DFT results

formula  space group  method  cell length a [Å]  lattice constant b [Å]  c [Å]  mass per unit volume [g/cm^3]  nearest-neighbor distance averaged over all atoms [Å]  average distance between Si and its 3 nearest neighbours [Å]
LaZnSi  F222  PBEsol  5.985  5.986  14.43  5.970  2.669  2.413